{"compound": "Pb2GeBeTe4", "space_group": "Cmmm", "method": "hybrid DFT (HSE06)", "remark": "doubtful: it includes the strain energy of another functional's geometry", "E_f [eV atom⁻¹]": -0.07}
{"compound": "Sr2Ni6Sn", "space_group": "C2/m", "method": "r²SCAN+SOC", "D(E) averaged from about 0.2 eV below to about 0.2 eV above E_F [states/eV per atom]": 0.856}
{"compound": "Cd2Mg4Se3Te3", "space_group": "P3m1", "method": "DFT (PBEsol)", "electron effective mass [m0]": 0.14}
{"compound": "C5H5I3Zr", "space_group": "P21/m", "system": "at 1.5 GPa", "method": "HSE06+D3", "cell volume per atom [A^3/atom]": 17.7}
{"compound": "SrCaMo2O8", "space_group": "I-4", "method": "DFT (PBEsol)", "median optical transition energy E_med [eV]": 7.441}
{"compound": "In3Al2P4As", "space_group": "Imm2", "method": "mBEEF", "electron effective mass [m0]": 0.15}
{"compound": "C10H6Br2AgI4N2", "space_group": "P-1", "system": "at 3 GPa", "method": "r²SCAN+D3(BJ)", "remark": "doubtful: the average over energy may be far from the value at the Fermi level itself, and can even change the other way", "D(E) averaged from about 0.4 eV below to about 0.4 eV above E_F [states/eV per atom]": 0.118}
{"compound": "In2Te", "space_group": "Cmcm", "system": "at 4 gigapascals", "method": "DFT (LDA)", "D(E) averaged from about 0.2 eV below to about 0.2 eV above E_F [states/eV per atom]": 0.422}